We ran DD-PBE0 on HSE06 geometries on the Cl–Al complex (ClO–AlZr) in monoclinic zirconium oxide (charge +1, spin 1/2, on the O site with 3 Zr at a mean 2.09 Å, about C1 symmetry, nucleus: Cl with 1 Al at 2.31 Å, 2 Zr at 2.52 to 2.55 Å and 1 O at 2.63 Å, part of the defect, 2.63 Å from the atom with the most spin) (remark: this charge is never the stable one) and found that its quadrupole coupling eQVzz/h of ³⁵Cl is 18.6 MHz and its net spin on the atom (in its Voronoi cell) is 0.055 electrons.

We ran r2SCAN on HSE06 geometries on Cl on O's site next to Y on Al's site in alpha-Al2O3 (space group R-3c) (charge +2, spin 1/2, about C1 symmetry, nucleus: Cl with 3 Al at 2.15 to 2.25 Å and 1 Y at 2.55 Å, part of the defect, 6.12 Å from the atom with the most spin) (remark: the sign means little, as η is near 1) and found that its quadrupole coupling eQVzz/h of ³⁵Cl is 13.5 MHz.